DFT results

crystal & case & functional & remark & result \\
\hline
gaseous FeI2(CO) & name: carbonyldiiodoiron & ωB97M-V//ωB97X-D3(BJ) & - & iron 3d content of the orbital vacated by vertical electron removal 95 %; root-mean-square radius of the orbital emptied on vertical ionisation 0.9 Å \\
gaseous FeI2 & name: iron diiodide & ωB97M-V//ωB97X-D3(BJ) & - & iron 3d content of the orbital vacated by vertical electron removal 100 %; root-mean-square radius of the orbital emptied on vertical ionisation 0.8 Å \\
gaseous Fe(PF3)2 & name: bis(trifluorophosphine)iron & ωB97M-V//ωB97X-D3(BJ) & - & iron 3d content of the orbital vacated by vertical electron removal 83 %; phosphorus 3p content of the orbital vacated by vertical electron removal 9 %; root-mean-square radius of the orbital emptied on vertical ionisation 1.1 Å \\
gaseous Fe(CO)3 & name: tricarbonyliron & ωB97M-V//ωB97X-D3(BJ) & - & iron 3d content of the orbital vacated by vertical electron removal 84 %; carbon 2p content of the orbital vacated by vertical electron removal 8 %; oxygen 2p content of the orbital vacated by vertical electron removal 7 %; root-mean-square radius of the orbital emptied on vertical ionisation 1.2 Å \\
gaseous FeCp2 & name: bis(cyclopentadienyl)iron & ωB97M-V//ωB97X-D3(BJ) & - & iron 3d content of the orbital vacated by vertical electron removal 87 %; carbon 2p content of the orbital vacated by vertical electron removal 12 %; root-mean-square radius of the orbital emptied on vertical ionisation 1.1 Å \\
gaseous FeCl2 & name: iron dichloride & ωB97M-V//ωB97X-D3(BJ) & - & iron 3d content of the orbital vacated by vertical electron removal 100 %; root-mean-square radius of the orbital emptied on vertical ionisation 0.7 Å \\
gaseous FeCl(CO)3 & name: tricarbonylchloroiron & ωB97M-V//ωB97X-D3(BJ) & a ground state's spin is unsure & iron 3d content of the orbital vacated by vertical electron removal 76 %; carbon 2p content of the orbital vacated by vertical electron removal 9 %; oxygen 2p content of the orbital vacated by vertical electron removal 8 %; chlorine 3p content of the orbital vacated by vertical electron removal 6 %; root-mean-square radius of the orbital emptied on vertical ionisation 1.3 Å \\
gaseous FeCp(CO) & name: carbonyl(cyclopentadienyl)iron & ωB97M-V//ωB97X-D3(BJ) & - & iron 3d content of the orbital vacated by vertical electron removal 78 %; carbon 2p content of the orbital vacated by vertical electron removal 15 %; oxygen 2p content of the orbital vacated by vertical electron removal 6 %; root-mean-square radius of the orbital emptied on vertical ionisation 1.3 Å \\
gaseous FeCl(CO)4 & name: tetracarbonylchloroiron & ωB97M-V//ωB97X-D3(BJ) & - & iron 3d content of the orbital vacated by vertical electron removal 65 %; chlorine 3p content of the orbital vacated by vertical electron removal 9 %; carbon 2p content of the orbital vacated by vertical electron removal 9 %; carbon 2s content of the orbital vacated by vertical electron removal 8 %; oxygen 2p content of the orbital vacated by vertical electron removal 4 %; root-mean-square radius of the orbital emptied on vertical ionisation 1.4 Å \\